{"compound": "monoclinic hafnium oxide", "space_group": "P2₁/c", "system": "Sn_Hf–Ta_Hf", "method": "HSE", "metastable (0/+) donor level above the valence band [eV]": 4.54, "metastable (0/+) donor level below the conduction band [eV]": 1.15, "metastable (−/0) acceptor level above the valence band [eV]": 4.03, "metastable (−/0) acceptor level below the conduction band [eV]": 1.65}
{"compound": "monoclinic ZrO2", "space_group": "P21/c", "system": "Sr on Zr's site next to interstitial H", "method": "HSE", "metastable (−/0) acceptor level above the valence band [eV]": 0.91, "metastable (−/0) acceptor level below the conduction band [eV]": 4.30, "metastable (3−/2−) triple acceptor level above the valence band [eV]": 3.52, "metastable (3−/2−) triple acceptor level below the conduction band [eV]": 1.69}